Crystal  Space group  System  Method  Remark  Result
Al3BNP3  Cm  -  PET-OMAD-S+D3(BJ) (machine-learned potential)  without LO-TO splitting  highest Γ-point phonon frequency 740 cm^-1
AuCoO2  P63/mmc  Zn substituting for Co, 1 in 8  DFT-PBEsol  doubtful: the moment doesn't fit the electron count, so bands are partly filled on this k-mesh  theoretical energy gap between occupied and unoccupied states 0.000 eV
RhAuCu4  F-43m  neutral Cu antisite on the Rh site (CuRh), supercell of 24 atoms  DFT-r2SCAN  -  density of states within about 0.4 eV of the Fermi energy 0.431 states/eV per atom
Ca3Zn4  C2/m  In atom occupying a Zn lattice site (InZn) (8-fold site), 1/20 substitution  r2SCAN+SOC  -  density of states within about 0.4 eV of the Fermi energy 0.628 states/eV per atom
thortveitite-type indium germanate  -  Mo atom occupying an In lattice site (MoIn), 1/6 substitution  PBEsol+U  -  net spin magnetisation per cell 2.926 μB; max. atomic spin moment m_s 2.323 μB
AgC4N3  Ima2  sheet, 1 layer  rVV10  -  cleavage energy E_cl 0.30 J/m^2
kotulskite (palladium monotelluride)  -  P atom occupying a Pd lattice site (PPd), 1/16 substitution  SG4  -  density of states within about 0.4 eV of the Fermi energy 0.535 states/eV per atom
SrCaCu2F8  I-4  Cr substituting for Cu (site 2 of 2), 1 in 8  DD-r2SCANH  doubtful  theoretical maximum gap around the Fermi energy 3.765 eV
TiTaMoIr  F-43m  -  DFT-PBEsol  -  bulk modulus K 254 GPa
La2PdCu3Al4  C222  Fe substituting for Cu (4-fold site), 1 in 9  DFT-HSE06  doubtful: the run may have ended in a false, metastable or unconverged electronic or spin state  spin polarization near the Fermi level -0.37 %; net spin magnetisation per cell 0.182 μB
Ti4CuSe8  I-4m2  -  MGGAC  -  density of states within about 0.4 eV of the Fermi energy 0.531 states/eV per atom
Zr4InN3  P63/mmc  -  DFT-r2SCAN  -  density of states within about 0.4 eV of the Fermi energy 0.271 states/eV per atom
MnFe4PdNi4  P4mm  Mo atom occupying a Fe lattice site (MoFe) (site 1 of 4), x_Mo = 25%  DFT-r2SCAN  -  density of states within about 0.4 eV of the Fermi energy 0.695 states/eV per atom; spin polarization near the Fermi level -42.56 %; net spin magnetisation per cell 15.83 μB; max. atomic spin moment m_s 3.846 μB
Tl2PdHgCl6 (100)  C2/m  10.3 Å thick film  DFT-HSE06  -  surface energy σ 0.07 J/m^2
ordered Mg0.75Zn0.25O  C2/c  -  DD-PBE0  -  theoretical maximum gap around the Fermi energy 6.431 eV; theoretical energy gap between occupied and unoccupied states 6.431 eV
C15 NbCr2  -  Ir atom occupying a Cr lattice site (IrCr), 1/16 substitution  DFT (LDA)  -  density of states within about 0.4 eV of the Fermi energy 1.236 states/eV per atom